Computed values

When AlAs3Ga2 (P3m1) is calculated with GGA-PBEsol, the crystal density is 4.751 g/cm³, the mean nearest-neighbour (NN) spacing is 2.453 Å, the a-axis lattice constant is 4.010 Å, the c-axis length is 9.818 Å and the mean distance d_avg of the 4 nearest atoms from the As site is 2.455 Å.
We ran GGA-PBEsol on Au7InO4 (C2/m) and found that its crystal density is 11.97 g/cm³, its mean nearest-neighbour (NN) spacing is 2.060 Å, its a-axis lattice constant is 6.998 Å, its lattice constant b is 6.381 Å, its c-axis length is 9.863 Å and its conventional unit-cell parameter β is 101.1 degrees.
We ran GGA-PBEsol on LaSe6Ti2Y (Fm-3m) and found that its crystal density is 5.730 g/cm³, its mean nearest-neighbour (NN) spacing is 2.637 Å, its a-axis lattice constant is 9.741 Å and its mean distance d_avg of the 2 nearest atoms from the Se site is 2.435 Å.
We ran GGA-PBE on AlAs6In5 (P3m1) and found that its crystal density is 5.089 g/cm³, its mean nearest-neighbour (NN) spacing is 2.625 Å, its a-axis lattice constant is 4.322 Å, its c-axis length is 21.20 Å and its mean distance d_avg of the 4 nearest atoms from the As site is 2.648 Å.
When I3La (P63/m) is calculated with GGA-PBE, the crystal density is 5.209 g/cm³, the mean nearest-neighbour (NN) spacing is 3.292 Å, the a-axis lattice constant is 9.118 Å, the c-axis length is 4.602 Å and the mean distance d_avg of the 11 nearest atoms from the I site is 3.831 Å. As measured, I3La (Cmcm) has a density of 5.63 g/cm³.
We ran GGA-PBE on C2NbV (R-3m) and found that its crystal density is 6.852 g/cm³, its mean nearest-neighbour (NN) spacing is 2.154 Å, its a-axis lattice constant is 3.074 Å, its c-axis length is 29.83 Å and its mean distance d_avg of the 6 nearest atoms from the V site is 2.120 Å.
We ran GGA-PBEsol on I6KPb2Tl (P4/mmm) and found that its crystal density is 4.915 g/cm³, its mean nearest-neighbour (NN) spacing is 3.342 Å, its a-axis lattice constant is 6.201 Å, its c-axis length is 12.47 Å and its mean distance d_avg of the 12 nearest atoms from the Tl site is 4.251 Å.
When tetragonal BiIO is calculated with PBE+D3(BJ), the crystal density is 8.006 g/cm³, the mean nearest-neighbour (NN) spacing is 2.692 Å, the a-axis lattice constant is 4.002 Å, the c-axis length is 9.116 Å and the mean distance d_avg of the 18 nearest atoms from the I site is 3.872 Å. Experiment gives BiIO (P4/nmm) a density of 7.922 g/cm³ and a = 3.984, c = 9.128 Å (tetragonal).
When Al3AsPSb (P3m1) is calculated with GGA-PBE, the crystal density is 3.458 g/cm³, the mean nearest-neighbour (NN) spacing is 2.469 Å, the a-axis lattice constant is 4.113 Å, the c-axis length is 10.11 Å and the mean distance d_avg of the 4 nearest atoms from the Al site is 2.525 Å.
When ordered InAs0.5Sb0.5 (Cm) is calculated with GGA-PBEsol, the crystal density is 7.180 g/cm³, the mean nearest-neighbour (NN) spacing is 2.803 Å, the a-axis lattice constant is 6.348 Å, the lattice constant b is 5.682 Å, the c-axis length is 6.286 Å and the conventional unit-cell parameter β is 119.6 degrees.
We ran DFT-LDA on Cr2MoO9 (P4/mmm) and found that its crystal density is 3.962 g/cm³, its mean nearest-neighbour (NN) spacing is 1.799 Å, its a-axis lattice constant is 3.646 Å, its c-axis length is 10.84 Å and its mean distance d_avg of the 6 nearest atoms from the Cr site is 1.804 Å.
When ordered Hf0.5Zr0.5N (Pmmn) is calculated with GGA-PBEsol, the crystal density is 10.66 g/cm³ and the mean nearest-neighbour (NN) spacing is 2.255 Å.
When FeNbO4 (I-4m2) is calculated with GGA-PBE (remark: not the ground state), the crystal density is 4.632 g/cm³, the mean nearest-neighbour (NN) spacing is 1.992 Å, the a-axis lattice constant is 3.880 Å, the c-axis length is 10.13 Å and the mean distance d_avg of the 6 nearest atoms from the Fe site is 2.059 Å.
When C7Sn (Cm) is calculated with GGA-PBEsol, the crystal density is 4.083 g/cm³, the mean nearest-neighbour (NN) spacing is 1.531 Å, the a-axis lattice constant is 9.244 Å, the lattice constant b is 2.529 Å, the c-axis length is 7.589 Å and the conventional unit-cell parameter β is 111.6 degrees.
When CoNi2Sn6 (P-3m1) is calculated with GGA-PBE, the crystal density is 7.983 g/cm³, the mean nearest-neighbour (NN) spacing is 2.696 Å, the a-axis lattice constant is 4.449 Å, the c-axis length is 10.78 Å and the average Sn-site bond length (first coordination sphere) is 2.848 Å.
When CoFe2Pt (Pmmm) is calculated with GGA-PBEsol, the crystal density is 12.49 g/cm³, the mean nearest-neighbour (NN) spacing is 2.495 Å, the a-axis lattice constant is 2.628 Å, the lattice constant b is 3.539 Å, the c-axis length is 5.228 Å and the mean distance d_avg of the 12 nearest atoms from the Pt site is 2.615 Å.